When cleavage on the (111) plane of AlFe (Pm-3m) (cut between atomic planes 0.82 Å apart, with Fe outermost on one side and Al on the other) is calculated with r²SCAN (remark: a lower, probably false magnetic state was set aside), the rigid decohesion energy at an opening of 0.15 Å is 0.167 J/m^2, the rigid decohesion energy at an opening of 0.3 Å is 0.567 J/m^2, the rigid decohesion energy at an opening of 0.45 Å is 1.094 J/m^2, the rigid decohesion energy at an opening of 0.6 Å is 1.677 J/m^2, the rigid decohesion energy at an opening of 0.65 Å is 1.875 J/m^2 and the rigid decohesion energy at an opening of 0.8 Å is 2.468 J/m^2.
We ran harmonic transition-state theory on rev-vdW-DF2 on RuOF4* → RuF4* + O* on Ru(0001) precovered with 5.9 CH3/nm² (supercell area of 1.02 nm²) (remark: this method missed its lab check on clean surfaces' barriers; may be too fast, as any rise to the separated fragments isn't counted) and found that its log10 k$_{fwd}$ (s⁻¹) at 200 °C is 11.1, its log10 k$_{fwd}$ (s⁻¹) at 300 °C is 11.4 and its log10 k$_{fwd}$ (s⁻¹) at 400 °C is 11.6.
When Si$_{0.5}$Ge$_{0.5}$(100)-2×1 with one H per dimer atom, post-adsorption of 3.3 HCl/nm² (1.23 nm² cell) is calculated with HSE06//r²SCAN+rVV10 (remark: a rebuilt layer, which a real surface needn't reach; one random arrangement of the alloy; r2SCAN+rVV10 missed its lab check on level shifts), the ΔE$_{vac}$ vs. the unmodified surface (referenced to the potential deep in the slab) is 0.48 eV.
We ran r²SCAN on a Ga atom (bonded to 4 O; 2.89 Å from the defect) at an O vacancy holding one H (charge +1; as H on metal; the missing O was bonded to 2 Ga and 1 Zn; nearest metals Ga at 1.7 Å, Ga at 2.2 Å, Zn at 2.7 Å, Ga at 2.9 Å and Ga at 3.5 Å) in a-In–Ga–Zn–O with cation ratio In:Ga:Zn = 1:4:1 (remark: such values missed their lab check; a learned potential made the glass) and found that its ⁷¹Ga NMR quadrupolar coupling parameter C_Q is -17.2 MHz and its asymmetry η$_Q$ of the quadrupole coupling tensor is 0.10.
We ran DD-r²SCAN on a defect pair of an O interstitial and a substitutional Hf impurity at the Al site (O$_{\mathrm{i}}$–Hf$_{\mathrm{Al}}$) in alpha-Al$_2$O$_3$ (R-3c) (in its lowest form at each charge) (remark: not checked against measurements) and found that its V$_{rel}$ (q = +2, E$_F$ = VBM) is 19.8 Å³ and its Ω$_{rel}$ for q = +2 with E$_F$ at the conduction-band minimum is 35.9 Å³.
We ran B2GP-PLYP-D3(BJ)//ωB97X-D3(BJ) on the gas-phase dissociative ionization e⁻ + P(NEt2)2(OH) → P(NEt2)(OH)⁺ + NEt2 + 2 e⁻ (remark: not checked against measurements) and found that its E$_{th}$ (thermochemical, 0 K) is 8.71 eV.
When one Cd atom on suspended single-layer 1H-TaS$_2$ with one O substituting for S on the upper side is calculated with rev-vdW-DF2 (remark: the same calculation in r2SCAN+rVV10 missed its lab check), the E$_{bind}$ at the most favourable binding site, free-atom reference, positive when bound is 0.49 eV, the transition-state energy relative to the isolated atom, for passage through the sheet is 3.54 eV, the energy at the most stable site relative to bulk Cd is 0.35 eV, the relative energy of the pass-through transition state (zero: Cd atom in its bulk) is 4.38 eV, the ΔE at the most stable site, relative to an adatom on the defect-free sheet is 0.02 eV and the energy relative to an adatom on the pristine sheet at the transition state for passing through is 4.05 eV.
We ran LAK on r²SCAN geometries on an O atom (bonded to 1 Ga and 2 Zn; 3.14 Å from the defect) at interstitial H (charge -1; as H on metal; nearest metals Zn at 1.8 Å, In at 2.0 Å, Zn at 2.0 Å, Ga at 3.1 Å and Zn at 3.6 Å) in amorphous In-Ga-Zn oxide (In:Ga:Zn = 1:3:2) (remark: such values missed their lab check; a learned potential made the glass; usually not the lowest form at this charge; includes a lasting rearrangement of the glass) and found that its ¹⁷O C_Q is 4.76 MHz.
We ran RPBE//rev-vdW-DF2 on CoCl2 adsorbed on Si-terminated CoSi2(111) precovered with 16.1 Si per nm² (1.12 nm² cell) (remark: the same calculation in rev-vdW-DF2 missed its lab check on clean surfaces; it may split as it lands) and found that its E$_{ad}$ (negative = bound) is -2.25 eV and its adsorption energy relative to that on the clean surface (positive = destabilized) is 0.11 eV.
When an O vacancy near the interface of SiO2 on Si(001) (model 3) (0.4 Å into the amorphous SiO2 from interface 1, at a site bonded to 2 Si) is calculated with HSE (remark: one site in one model; one charge is only metastable; this method missed its lab check), the (+1/0) charge transition level above the VBM of amorphous SiO$_2$ is 0.91 eV and the E$_{CBM}$(a-SiO$_2$) − ε(+1/0) is 6.57 eV.
We ran r²SCAN+rVV10 on a wurtzite GaN (0001) film sandwiched between short-circuited VO$_2$-terminated SrVO$_3$(001) electrodes (8 cation planes thick, cubic perovskite SrVO3 strained to fit the film, abrupt single-domain model) (remark: not checked against measurements) and found that its mean cation–anion relative polar displacement along the plane normal in the bulk is 0.64 Å.
When an O atom (bonded to 2 Ga and 2 Zn; 3.87 Å from the defect) at interstitial H (charge +1; as a hydroxyl; nearest metals Ga at 2.3 Å, Ga at 2.6 Å, Ga at 2.7 Å, Ga at 3.1 Å and Ga at 3.3 Å) in amorphous Ga-Zn-O with Ga:Zn = 2:1 is calculated with HSE06 on r²SCAN geometries (remark: such values missed their lab check; a learned potential made the glass; includes a lasting rearrangement of the glass), the ¹⁷O C_Q is 3.56 MHz.
We ran G0W0@ωB97X-D3(BJ)//ωB97X-D3(BJ) on gaseous AlF3 (name: aluminium trifluoride) and found that its binding energy of occupied level 1 counted down from the HOMO, degenerate levels counted once is 15.4 eV.
We ran r²SCAN on an O atom (bonded to 2 In and 2 Ga at 1.96 to 2.35 Å) in amorphous In-Ga-O with In:Ga = 1:5 (defect-free, quenched sample 4) (remark: such values missed their lab check; a learned potential made the glass) and found that its ¹⁷O C_Q is 3.35 MHz and its asymmetry η$_Q$ of the quadrupole coupling tensor is 0.53.
When a C atom (in C6H18HfN3; bonded to 3 H and N; C-N 1.46 Å; one of 4 alike) of the adsorbed product of the step Hf(NMe2)3* → Hf(NMe2)2* + NMe2* (earlier: Hf(NMe2)4 dissociates at its bond to NMe2) on pristine p(2×2)-reconstructed Ge(100) with buckled dimers (coverage 0.78 per nm²) is calculated with HSE06 ΔSCF on r²SCAN+rVV10 geometries (remark: its lab check passed, but had no case like this; the product may have lower forms), the C 1s binding energy (referenced to the vacuum level of the adsorbate-free surface, calibrated to one measured line) is 291.31 eV.
When a defect pair of F in an interstitial position and a substitutional Ga impurity at the Si site (F$_{\mathrm{i}}$–Ga$_{\mathrm{Si}}$) in 4H-CSi (4H polytype, charge -1, spin 1/2, on the hexagonal site of Si, about C1 symmetry, nucleus: F with 2 Si at 1.79 to 1.97 Å and 1 Ga at 1.95 Å, part of the defect, 2.25 Å from the atom with the most spin) is calculated with HSE (remark: this charge is never the stable one; in a test radical the isotropic part was over 25% off the all-electron value), the a$_{iso}$(¹⁹F) is 193 MHz and the axial component b of the fluorine-19 hyperfine interaction (A∥ = a$_{iso}$ + 2b) is 109 MHz.
When a free-standing 1.7 nm thick (010) film of HfSi2 (Cmcm) (11 atomic layers, both faces Si-terminated and cut 2.10 Å above the next Hf layer) is calculated with PBEsol on rescaled r²SCAN geometries (remark: not checked against measurements), the energy per atom relative to the bulk crystal at 0 K (excess atoms referenced to diamond-structure Si) is 0.208 eV per atom and the excess energy normalized by nominal surface area (T = 0 K, extra atoms referred to diamond-phase Si) is 1.77 J/m^2.
We ran harmonic transition-state theory on r²SCAN+rVV10//rev-vdW-DF2 on adsorbed CH$_3$NCCH$_2$ → adsorbed CH$_2$CNCH$_2$ + adsorbed H on η2-CuAl(001) with Al/Cu termination, lattice axes labelled so that b < c < a (remark: the same calculation in rev-vdW-DF2 missed its lab check on barriers; the barrier may be too low, as DFT didn't follow the whole path) and found that its log10 k$_{fwd}$ (s⁻¹) at 200 °C is -2.6, its log10 k$_{fwd}$ (s⁻¹) at 300 °C is 0.1, its log10 k$_{fwd}$ (s⁻¹) at 400 °C is 2.0, its log10 of the reverse rate coefficient in s⁻¹ per surface site at 300 °C, for unit coverages of the reacting species is 4.5 and its log10 of the reactive sticking probability at 300 °C is 0.0.
When substitutional Si on the C site near the Al$_2$O$_3$/4H-SiC(0001) interface (5.8 Å into the 4H-SiC from interface 2, the C face, (000-1), of 4H-SiC against Al2O3, at a site bonded to 4 Si) is calculated with HISS (remark: one site in one model; the same calculation in HSE06 missed its lab check), the U_eff (q = +1) is 0.67 eV.
We ran RPBE//r²SCAN+rVV10 on the removal of one surface atom as NH3(g) on rearranged NH$_2$/NH-terminated amorphous Si$_3$N$_4$ after adsorption of 6.9 HF/nm² (1.16 nm² cell) (remark: not checked against measurements; a rebuilt layer, which a real surface needn't reach; an upper bound; one patch of a glass that a learned potential made; the starting surface has a lower form) and found that its ΔE$_{removal}$ at the most favorable site found, with any ligands drawn from the surface is 0.19 eV.
We ran PBEsol on HSE06 geometries on a defect pair of a missing O atom and a substitutional Mg impurity at the Zr site (v$_{\mathrm{O}}$–Mg$_{\mathrm{Zr}}$) in monoclinic O$_2$Zr (P2$_1$/c) (charge -1, spin 1/2, on the O site with 3 Zr at a mean 2.09 Å, about C1 symmetry, nucleus: Zr with 6 O at 2.05 to 2.26 Å, 3.43 Å from the atom with the most spin) and found that its spin density integrated over the atom's Voronoi cell is 0.250 electrons.
When the reaction Si-O + NH3 → Si-NH2 + H-O of one molecule with one Si-O bond in ZrSiO$_4$ (amorphous) (at one 1.68 Å bond picked as typical, with the attacked Si bonded to 4 O, and the leaving O to 2 Si and 1 Zr at angles of 87° and 123° to the bond) is calculated with transition-state theory on r²SCAN+rVV10 (remark: not checked against measurements; a learned potential made the glass; other bonds change too; may be several orders of magnitude too high; the search is unsure in glasses with a metal; the highest of 3 saddles; includes the molecule's move from another atom, where it may react more easily; rough, as the saddle's unstable mode wasn't resolved; a higher saddle may lie on the way; no tunnelling or back reaction), the log10 of the first-order rate constant in s⁻¹ at 25 °C for a molecule adjacent to the bond is -28.8.
We ran RPBE//rev-vdW-DF2 on the dissociation of SiCl$_4$* into SiCl$_3$* and Cl* on the Si-terminated Mo$_3$Si(110) surface precovered with 5.9 Si atoms/nm² (1.35 nm² cell) (remark: the clean surface's value is doubtful; it binds differently on the clean surface) and found that its ΔE$_{TS}$ relative to the clean surface (gas-phase reference for both) is 0.72 eV.
When a shorted capacitor of polar (Pca21) ZrO2 (001) between W(110) electrodes (8 cation planes thick, bcc W strained to fit the film, abrupt single-domain model, polarization counted from cubic fluorite, with 1 O added for each outermost cation at its top interface) is calculated with LDA on r²SCAN+rVV10 geometries (remark: not checked against measurements), the change in mean electron barrier of both interfaces on polarization reversal (P$_{up}$ − P$_{down}$) is -0.45 eV and the energy difference between polarization states (up minus down) is -0.10 J/m^2.
We ran binary-encounter-Bethe (BEB) theory on G0W0 levels//ωB97X-D3(BJ) on gaseous AlEt2 (name: diethylaluminium) (remark: not checked against measurements) and found that its total electron impact ionisation cross-section at 8 eV is 0.183 Å², its total electron impact ionisation cross-section at 10 eV is 0.712 Å², its total electron impact ionisation cross-section at 12 eV is 1.43 Å², its total electron impact ionisation cross-section at 15 eV is 3.39 Å², its total electron impact ionisation cross-section at 20 eV is 7.29 Å² and its total electron impact ionisation cross-section at 30 eV is 12.4 Å².
When an O vacancy holding one H (charge 0; as H on metal; the missing O was bonded to 2 Ga and 1 Zn; nearest metals Ga at 1.6 Å, Ga at 1.9 Å, Zn at 2.3 Å, Ga at 3.0 Å and Ga at 3.3 Å) in amorphous Ga-Zn-O with Ga:Zn = 5:1 is calculated with r²SCAN (remark: not checked against measurements; a learned potential made the glass; this form is never the stable one in HSE06), the standard deviation of the full EPR spectrum due to In, Ga and H hyperfine splittings is 60.6 mT, the second-moment width √M$_2$ of the full In, Ga and H ESR hyperfine envelope omitting the nucleus with the largest share of M$_2$ is 23.4 mT and the spin-density participation ratio normalised to a cell of about 170 atoms is 0.049.
When the P21/c monoclinic phase of HfO$_2$ with Lu dopants at 6.25% of cation sites and charge-neutralizing O vacancies at 1.56% of sites (clamped to the polar phase's (111) plane at +2% biaxial strain, in its own lowest orientation, one quasi-random Hf30Lu2O63 cell) is calculated with r²SCAN+rVV10, the average volume per cation is 33.41 Å³ and the average in-plane stress (positive = tensile, negative = compressive) is -2.6 GPa.
When the reactant complex of the gas-phase ligand exchange WH2Cp2 + Al(C2H5)3 → WH(C2H5)Cp2 + AlH(C2H5)2 (singlet) is calculated with r²SCAN-D4//ωB97X-D3(BJ) (remark: not checked against measurements), the enthalpy at 298 K with respect to the infinitely separated reactants is -75.2 kJ mol⁻¹.
We ran rev-vdW-DF2 on an ordered monolayer of the carboxylic acid C11H5F17O2 (R-COOH → RCOO* + H*, R = 1H,1H,2H,2H-perfluorodecyl, H* on a surface anion) on bare tetragonal SrTiO3(001), TiO2-ended (3.3 molecules per nm², 1 per cell) (remark: not checked against measurements) and found that its ΔE$_{rxn}$ per molecule (vs uncoated surface + gas, negative if favourable) is -2.76 eV and its energy change per unit area on reaction of the gas with the uncoated surface (negative if energy is released) is -9.1 eV/nm².
We ran r²SCAN on HSE06 geometries on a defect pair of a substitutional N impurity at the O site and a substitutional Mg impurity at the Ti site (N$_{\mathrm{O}}$–Mg$_{\mathrm{Ti}}$) in anatase O$_2$Ti (I4$_1$/amd) (charge 0, spin 1/2, about Cs symmetry, nucleus: N with 1 O at 1.36 Å and 2 Ti at 1.95 to 2.02 Å, part of the defect and with the most spin) and found that its spin density integrated over the atom's Voronoi cell is 0.664 electrons.
We ran HSE06 on r²SCAN+rVV10 geometries on indium-doped HfO$_2$ in the polar Pca2_1 phase, In on 6.25% of cation sites with compensating V_O on 1.56% of O sites ((111) film at 0% biaxial strain, one quasi-random Hf30In2O63 cell, lowest unconstrained path found for polarization reversal in 32 formula units) and found that its calculated bandgap energy (at the transition state) is 5.22 eV.
We ran rev-vdW-DF2 on Al(CH3) adsorbed on Al-terminated γ-TiAl(110) precovered with 15.3 Al per nm² (1.37 nm² cell) and found that its q$_{Bader}$(ads) is 0.06 e, its adsorbate-induced work function change is 0.02 eV and its upper end of the adsorbate's harmonic vibrational spectrum is 3012 1/cm.